First-principles data

With DFT (r2SCAN), we obtain for Au on In's site in zinc-blende InP [F-43m] (net spin 1 μB at charge -1 and 0 μB at charge -2) (remark: such values missed their lab check) an energy released on relaxing charge state -1 from the equilibrium geometry of charge state -2 to its own of 0.11 eV, a HR factor, q = -1, starting at the q = -2 geometry of 8.4, a ħω_eff, charge state q = -1, along the -1/-2 configuration coordinate of 11 meV, an energy released on relaxing charge state -2 from the equilibrium geometry of charge state -1 to its own of 0.12 eV, a HR factor, q = -2, starting at the q = -1 geometry of 8.8 and a ħω_eff, charge state q = -2, along the -1/-2 configuration coordinate of 11 meV.
Calculations on the Ca_{Ga}-v_{N} associate in wurtzite GaN [P6₃mc, hexagonal] (spin magnetic moments of 0 and 1 μB in charge states +2 and +1, respectively) with HISS (remark: such values missed their lab check) yield an energy released on relaxing charge state +2 from the equilibrium geometry of charge state +1 to its own of 0.91 eV, a HR factor, q = +2, starting at the q = +1 geometry of 38, a ħω_eff, charge state q = +2, along the +2/+1 configuration coordinate of 21 meV, an energy released on relaxing charge state +1 from the equilibrium geometry of charge state +2 to its own of 0.97 eV, a HR factor, q = +1, starting at the q = +2 geometry of 38 and a ħω_eff, charge state q = +1, along the +2/+1 configuration coordinate of 23 meV.
With hybrid DFT (HSE06), we obtain for Ga on Si's site next to interstitial C in diamond cubic Si [Fd-3m] (net spin 0 μB at charge +1 and 1 μB at charge 0, in a metastable form at charge +1) (remark: one charge would lose its carrier to a band; such values missed their lab check) an energy released on relaxing charge state +1 from the equilibrium geometry of charge state 0 to its own of 0.05 eV, a HR factor, q = +1, starting at the q = 0 geometry of 2.2, a ħω_eff, charge state q = +1, along the +1/0 configuration coordinate of 24 meV, an energy released on relaxing charge state 0 from the equilibrium geometry of charge state +1 to its own of 0.06 eV, a HR factor, q = 0, starting at the q = +1 geometry of 2.3 and a ħω_eff, charge state q = 0, along the +1/0 configuration coordinate of 25 meV.
Calculations on interstitial F next to interstitial H in monoclinic HfO2 [P21/c] (net spin 1 μB at charge +1 and 0 μB at charge 0) with hybrid DFT (HSE06) (remark: from an extrapolated curve; such values missed their lab check) yield an energy released on relaxing charge state +1 from the equilibrium geometry of charge state 0 to its own of 1.38 eV and a HR factor, q = +1, starting at the q = 0 geometry of 42.
Calculations on the Cᵢ defect in alpha-quartz SiO₂ [P3₂21, trigonal] (spin magnetic moments of 1 and 0 μB in charge states -1 and -2, respectively) with hybrid DFT (HSE06) (remark: such values missed their lab check) yield an energy released on relaxing charge state -1 from the equilibrium geometry of charge state -2 to its own of 1.36 eV, a HR factor, q = -1, starting at the q = -2 geometry of 25, a ħω_eff, charge state q = -1, along the -1/-2 configuration coordinate of 47 meV, an energy released on relaxing charge state -2 from the equilibrium geometry of charge state -1 to its own of 1.39 eV, a HR factor, q = -2, starting at the q = -1 geometry of 23 and a ħω_eff, charge state q = -2, along the -1/-2 configuration coordinate of 51 meV.
Calculations on the v_{O}-Hᵢ associate in cubic In₂O₃ (total spin moment of 1 μB in the +2 charge state and 0 μB in the +1 charge state, with a metastable structure in the +2 charge state) with HISS (remark: one charge is never the lowest (negative U); the pair isn't bound at some charges; from an extrapolated curve; such values missed their lab check) yield an energy released on relaxing charge state +1 from the equilibrium geometry of charge state +2 to its own of 1.65 eV.
With DFT (r2SCAN), we obtain for the Y_{Al}-v_{Al} associate in wurtzite AlN (total spin moment of 2 μB in the -1 charge state and 1 μB in the -2 charge state, with a metastable structure in the -2 charge state) (remark: such values missed their lab check) an energy released on relaxing charge state -1 from the equilibrium geometry of charge state -2 to its own of 0.52 eV, a HR factor, q = -1, starting at the q = -2 geometry of 8.8, a ħω_eff, charge state q = -1, along the -1/-2 configuration coordinate of 46 meV, an energy released on relaxing charge state -2 from the equilibrium geometry of charge state -1 to its own of 0.55 eV, a HR factor, q = -2, starting at the q = -1 geometry of 8.5 and a ħω_eff, charge state q = -2, along the -1/-2 configuration coordinate of 51 meV.
With DD-r2SCAN, we obtain for the v_{Zn}-Hᵢ associate in InGaZnO₄ [P2/m, monoclinic] (cation-ordered structure, total magnetic moment 1 μB for q = 0 and 0 μB for q = -1) (remark: one charge is never the lowest (negative U); from an extrapolated curve; such values missed their lab check) an energy released on relaxing charge state 0 from the equilibrium geometry of charge state -1 to its own of 1.36 eV and a HR factor, q = 0, starting at the q = -1 geometry of 51.
With hybrid DFT (HSE06), we obtain for a vacancy of As in zinc-blende GaAs [F-43m] (net spin 0 μB at charge +3 and 1 μB at charge +2) (remark: one charge is never the lowest (negative U); such values missed their lab check) an energy released on relaxing charge state +3 from the equilibrium geometry of charge state +2 to its own of 0.45 eV, a HR factor, q = +3, starting at the q = +2 geometry of 35, a ħω_eff, charge state q = +3, along the +3/+2 configuration coordinate of 12 meV, an energy released on relaxing charge state +2 from the equilibrium geometry of charge state +3 to its own of 0.34 eV, a HR factor, q = +2, starting at the q = +3 geometry of 29 and a ħω_eff, charge state q = +2, along the +3/+2 configuration coordinate of 11 meV.
With hybrid DFT (HSE06), we obtain for the N_{O} defect in B4 ZnO (spin magnetic moments of 2 and 1 μB in charge states +1 and 0, respectively) (remark: one charge is never the lowest (negative U); such values missed their lab check) an energy released on relaxing charge state +1 from the equilibrium geometry of charge state 0 to its own of 0.56 eV, a HR factor, q = +1, starting at the q = 0 geometry of 23, a ħω_eff, charge state q = +1, along the +1/0 configuration coordinate of 17 meV, an energy released on relaxing charge state 0 from the equilibrium geometry of charge state +1 to its own of 0.82 eV, a HR factor, q = 0, starting at the q = +1 geometry of 28 and a ħω_eff, charge state q = 0, along the +1/0 configuration coordinate of 24 meV.
Calculations on the C_{N} defect in beta-Si₃N₄ (N sublattice position coordinated by 3 Si atoms, mean separation 1.73 Å, total spin magnetization 1 μB (charge state 0), 0 μB (charge state -1), metastable state of the -1 defect) with hybrid DFT (HSE06) (remark: such values missed their lab check) yield an energy released on relaxing charge state 0 from the equilibrium geometry of charge state -1 to its own of 0.83 eV, a HR factor, q = 0, starting at the q = -1 geometry of 10, a ħω_eff, charge state q = 0, along the 0/-1 configuration coordinate of 73 meV, an energy released on relaxing charge state -1 from the equilibrium geometry of charge state 0 to its own of 0.86 eV, a HR factor, q = -1, starting at the q = 0 geometry of 10 and a ħω_eff, charge state q = -1, along the 0/-1 configuration coordinate of 78 meV.
With hybrid DFT (HSE06), we obtain for the Br_{O} defect in alpha-Al₂O₃ [R3̄c, rhombohedral] (total spin moment of 1 μB in the +2 charge state and 0 μB in the +1 charge state, with a metastable structure in the +1 charge state) (remark: one charge is never the lowest (negative U); such values missed their lab check) an energy released on relaxing charge state +2 from the equilibrium geometry of charge state +1 to its own of 1.08 eV, a HR factor, q = +2, starting at the q = +1 geometry of 20, a ħω_eff, charge state q = +2, along the +2/+1 configuration coordinate of 41 meV, an energy released on relaxing charge state +1 from the equilibrium geometry of charge state +2 to its own of 1.34 eV, a HR factor, q = +1, starting at the q = +2 geometry of 24 and a ħω_eff, charge state q = +1, along the +2/+1 configuration coordinate of 47 meV.
Calculations on the v_{Si} defect in HfSiO₄ [I4₁/amd, tetragonal] (total spin moment of 1 μB in the -1 charge state and 2 μB in the -2 charge state, with a metastable structure in the -2 charge state) with DD-r2SCAN (remark: one charge is never the lowest (negative U); such values missed their lab check) yield an energy released on relaxing charge state -1 from the equilibrium geometry of charge state -2 to its own of 1.22 eV, a HR factor, q = -1, starting at the q = -2 geometry of 41, a ħω_eff, charge state q = -1, along the -1/-2 configuration coordinate of 24 meV, an energy released on relaxing charge state -2 from the equilibrium geometry of charge state -1 to its own of 1.08 eV, a HR factor, q = -2, starting at the q = -1 geometry of 39 and a ħω_eff, charge state q = -2, along the -1/-2 configuration coordinate of 22 meV.
With DFT (r2SCAN), we obtain for interstitial F in monoclinic ZrO2 [P21/c] (net spin 1 μB at charge 0 and 0 μB at charge -1, in a metastable form at charge -1) (remark: from an extrapolated curve; such values missed their lab check) an energy released on relaxing charge state 0 from the equilibrium geometry of charge state -1 to its own of 1.26 eV and a HR factor, q = 0, starting at the q = -1 geometry of 36.
Calculations on Cd on Si's site in zinc-blende SiGe [F-43m] (an ordered alloy, net spin 2 μB at charge 0 and 1 μB at charge -1) with hybrid DFT (HSE06) (remark: the spin is unsure; from an extrapolated curve; such values missed their lab check) yield an energy released on relaxing charge state 0 from the equilibrium geometry of charge state -1 to its own of 0.08 eV and a HR factor, q = 0, starting at the q = -1 geometry of 5.4.
Calculations on interstitial Fe in 4H-SiC [P63mc] (net spin 2 μB at charge 0 and 1 μB at charge -1) with DFT (r2SCAN) (remark: such values missed their lab check) yield an energy released on relaxing charge state 0 from the equilibrium geometry of charge state -1 to its own of 0.38 eV, a HR factor, q = 0, starting at the q = -1 geometry of 8.3, a ħω_eff, charge state q = 0, along the 0/-1 configuration coordinate of 39 meV, an energy released on relaxing charge state -1 from the equilibrium geometry of charge state 0 to its own of 0.39 eV, a HR factor, q = -1, starting at the q = 0 geometry of 8.3 and a ħω_eff, charge state q = -1, along the 0/-1 configuration coordinate of 39 meV.